{"compound": "a bilayer of GaSe-type GaInS2 (S-Ga-In-S from the bottom) on GaSe-type GaInS2 (S-In-Ga-S from the bottom) with its upper layer shifted 5/6 of the cell's long diagonal from AbbA AccA stacking", "system": "sites lettered from the bottom, anions in capitals, AbbA BaaB is at 1/3", "method": "r²SCAN+rVV10", "remark": "not checked against measurements", "relative energy with respect to AbbA BaaB stacking [meV per unit cell]": 49.13, "vertical distance between the nearest atomic planes of adjacent layers [Å]": 3.538}